First-principles data

compound, space group, case, method, result
Ce3 S1 Se2 Te3 Tl3, Cm, -, DFT-HSE06, magnetic moment 0.25 μB/atom
Ba2AlO3Cl, P4/nmm, -, BEEF-vdW, formation energy -2.86 eV/atom
Ta-Ru-Al compound TaRu4Al3, Pmmm, -, SCAN, formation energy -0.82 eV/atom
L12 TaCo3, -, ε_biax = +1.5% in the (001) plane, PET-MAD-S 1.6 (machine-learned potential), lowest optical phonon at the zone centre (negative if imaginary) 168.3 cm⁻¹
Ta-Rh-Co-Zn compound TaRhCoZn, I-4m2, under 20 GPa, MACE-MPA-0 (machine-learned potential), volume 13.0 Å³/atom
K2InH5, P4/mmm, -, DFT-PBEsol, lowest optical phonon at the zone centre (negative if imaginary) 69.10 cm⁻¹
Li3Au3H4F2, Cm, -, DFT-PBEsol, lattice constant a 5.430 Å; lattice constant b 9.269 Å; lattice constant c 5.559 Å; density 8.181 g/cm³; mean distance to the nearest neighbour 1.722 Å; β of the conventional cell 108.5 °
ordered LiBeP0.5Sb0.5, P4mm, -, DFT-PBEsol, volume 15.2 Å³/atom